DFT-LDA gives neutral Al_i in ScPtAl [Pnma] (supercell size: 24 atoms, reference: pure elements) (remark: doubtful: it includes the strain energy of another functional's geometry) a defect formation energy of 1.35 eV. r²SCAN gives neutral V_Cd in Fr2CdSe2 [Ibam] (30-atom simulation cell) a mean outward shift of the defect site's first shell of neighbours of 0.121 Å and a largest shift of a host atom of 0.309 Å. rVV10 gives Bi_S (next to 3 Pt) in Sn2PtS2Se4 [P3m1] (1 of 8 replaced) a calculated gap between filled and empty levels of 0.000 eV. optB88-vdW predicts that Sr3Cu2Ga7 [C2/m] has a density of states within about 0.4 eV of the Fermi level of 0.401 states/eV per atom.